LDA gives the (100) surface of rhodium dioxide in P4_2/mnm (8.9 Å film) a density of states within about 0.2 eV of the Fermi energy of 0.859 states/eV per atom.
PBEsol predicts that greenockite (cadmium sulfide) has a unit cell dimension a of 4.130 Å, a cell length c of 6.721 Å, a volumetric mass density of 4.834 g cm⁻³, an average nearest-neighbor distance of 2.525 Å and a mean nearest-neighbour (NN) distance of cadmium for a coordination number of 4 of 2.526 Å. When it is measured, a = 4.135, c = 6.712 Å (wurtzite, 298 K, X-ray diffraction) and the density is 4.82 g/cm³ (300 K).
PET-OMAD-S (machine-learned potential) predicts that the (001) surface of lautite (CuAsS) (10.9 Å film) has an E_surf of 1.03 J m⁻².
PBEsol predicts that the (11-20) surface of AlInScN3 in P3m1 (7.8 Å film) has an E_vac − E_VBM of 4.11 eV.